{"compound": "Sr2SnSe3", "space_group": "P-3m1", "method": "vdW-DF3-opt1", "reciprocal of the direction-averaged inverse hole effective mass [m_0]": 0.416}
{"compound": "Ca2PbI6", "space_group": "C2/m", "method": "LDA", "reciprocal of the direction-averaged inverse hole effective mass [m_0]": 0.867}
{"compound": "Ag2MgSiO4", "space_group": "I-42m", "method": "PBEsol", "reciprocal of the direction-averaged inverse hole effective mass [m_0]": 2.514}
{"compound": "MgHg2Te3", "space_group": "Imm2", "method": "PBEsol+D3(BJ)", "reciprocal of the direction-averaged inverse hole effective mass [m_0]": 0.118, "G_H [GPa]": 10.87, "E_Hill [GPa]": 30.32, "polycrystalline Poisson's ratio ν (Hill average)": 0.394, "isotropic aggregate V_P [km s⁻¹]": 3.044}
{"compound": "Mg6TeS5", "space_group": "P31m", "method": "PBEsol", "remark": "doubtful", "reciprocal of the direction-averaged inverse hole effective mass [m_0]": 0.777}
{"compound": "ZnCd3S2Te2", "space_group": "Fmm2", "method": "r²SCAN", "reciprocal of the direction-averaged inverse hole effective mass [m_0]": 0.267}
{"compound": "CaMg7Se8", "space_group": "F-43m", "method": "PBEsol+D3(BJ)", "remark": "doubtful", "reciprocal of the direction-averaged inverse hole effective mass [m_0]": 2.463}
{"compound": "Ba2GaO3Cl", "space_group": "P4/nmm", "method": "PBEsol", "reciprocal of the direction-averaged inverse hole effective mass [m_0]": 1.711, "G_H [GPa]": 37.09, "E_Hill [GPa]": 94.45, "single-crystal elastic constant C11 [GPa]": 125.7, "single-crystal elastic constant C12 [GPa]": 82.57}